DFT results

Q: What does PBEsol ΔSCF on r2SCAN geometries give for Au substituting for Si (AuSi) in zinc-blende Si0.5Ge0.5 in F-43m (an ordered alloy, charge -1, atom: Ge with 3 Si at 2.35 to 2.39 Å and 1 Au at 2.44 Å, 2.4 Å from the defect) (remark: such values missed their lab check; the ground state's spin is unsure; one k-point can split like atoms by about 0.3 eV)?
A: The Ge 2p binding energy shift with respect to the pristine bulk is -0.78 eV.

Task: estimate the r2SCAN result for H at an interstitial site in amorphous In-Sn-Zn oxide (In:Sn:Zn = 1:1:1 at. ratio) (charge +1, as a hydroxyl whose O is bonded to Sn at 2.19 Å, In at 2.26 Å, In at 2.32 Å, with the next O 1.62 Å from H) (remark: a learned potential made the glass; this method's wavenumbers just missed their lab check).
Answer: O-H stretching vibration wavenumber without anharmonic correction 3050 1/cm, R_O-H 0.997 Å and H Bader charge 0.62 e

Q: What does LAK on r2SCAN geometries give for a Ga atom (neighbours O at 1.84, 1.84 and 1.90 Å; nearest metal Ga at 2.73 Å; 2.52 Å from the defect) with the most spin in its sphere at an O vacancy (charge +1; the missing O was bonded to 3 Ga; nearest metals Ga at 2.1 Å, Ga at 2.5 Å, Ga at 2.6 Å, Zn at 2.7 Å and Ga at 3.5 Å) in a-InGaZnO (In:Ga:Zn = 1:3:2) (remark: not checked against measurements; a learned potential made the glass; the isotropic part lacks core polarization; this form is never the stable one in HSE06)?
A: The Ga-69 isotropic HFCC is 1999 MHz, the principal ⁶⁹Ga hyperfine coupling constant of smallest magnitude is 1927 MHz, the ⁶⁹Ga hyperfine principal value (intermediate in magnitude) is 1930 MHz and the principal ⁶⁹Ga hyperfine coupling constant of largest magnitude is 2140 MHz.

Task: estimate the HSE06 result for B on C's site next to Be on Si's site in 4H-SiC in P63mc (4H polytype, charge 0, spin 1/2, on the hexagonal site of Si and the quasi-cubic site of C, about Cs symmetry, nucleus: Be with 3 C at 1.77 to 1.82 Å, part of the defect, 2.44 Å from the atom with the most spin) (remark: this charge is never the stable one; probably depends on the cell's size).
Answer: site-projected net spin of p character (PAW sphere) 0.013 electrons